DFT results

DFT-r2SCAN predicts that ordered ScMg0.5Zn1.5 (space group No. 164) has an energy of formation of -0.35 eV/atom.

HSE06+D3 gives ordered Sb2Se0.75S2.25 (space group No. 2) an energy of formation of -0.29 eV/atom.

r2SCANh gives BaClO2Sb (space group No. 63) an energy of formation of -2.33 eV/atom.

r2SCAN+rVV10 predicts that Hg2MgSSe2 (space group No. 36) has an energy of formation of -0.65 eV/atom.

DFT-r2SCAN predicts that ordered Mg0.8Zn0.2O (space group No. 12) has an energy of formation of -2.71 eV/atom.

DFT-r2SCAN gives Ca2NiPd2 (space group No. 71) an energy of formation of -0.50 eV/atom.

DFT-PBEsol predicts that Zr5Sb3S (space group P63/mcm) has an energy of formation of -1.06 eV/atom.

DFT-r2SCAN gives Ge2O7SrZr (space group No. 5) an energy of formation of -2.66 eV/atom.

DFT-r2SCAN predicts that PaZr (space group No. 123) has an energy of formation of 0.14 eV/atom.

DFT-r2SCAN gives CaMnTe2 (space group No. 166) an energy of formation of -1.18 eV/atom.

r2SCAN+rVV10 predicts that Sr2TaNb4O9 (space group P4/mmm) has an energy of formation of -2.87 eV/atom.

r2SCAN+rVV10 gives La3SrTe4 (space group No. 166) an energy of formation of -1.88 eV/atom.

r2SCAN+U gives Bi2FeO6 (space group No. 150) an energy of formation of -1.23 eV/atom.

optB86b-vdW predicts that Se4SnZr (space group No. 164) has an energy of formation of -0.85 eV/atom.

DFT-r2SCAN predicts that CaV2O5 (space group Pmmn) has an energy of formation of -2.93 eV/atom.

DFT-r2SCAN gives Rh3ZnB (space group Pm-3m) an energy of formation of -0.22 eV/atom.

DFT-r2SCAN predicts that Zr2NiSi (space group Amm2) has an energy of formation of -0.72 eV/atom.

r2SCAN+rVV10 gives ordered In0.5Ga0.5As0.5P0.5 (space group No. 160) an energy of formation of -0.35 eV/atom.

DFT-r2SCAN predicts that CaGa2O7Sb2 (space group No. 155) has an energy of formation of -1.99 eV/atom.

DFT-r2SCAN predicts that YMgIn (space group P63/mmc) has an energy of formation of -0.46 eV/atom.

r2SCAN+rVV10 predicts that ordered BeSiAs0.5P1.5 (space group No. 5) has an energy of formation of -0.41 eV/atom.

r2SCAN+rVV10 gives S (space group R-3) an energy of formation of 0.04 eV/atom. In experiments on S (monoclinic, P21/c), the formation enthalpy is 0.3 kJ/mol, or 0.00311 eV/atom (relative to orthorhombic S).

r2SCAN+rVV10 predicts that CaCd4Te5 (space group No. 119) has an energy of formation of -0.72 eV/atom.

DFT-r2SCAN predicts that 312 MAX phase C2GeTi3 has an energy of formation of -0.95 eV/atom.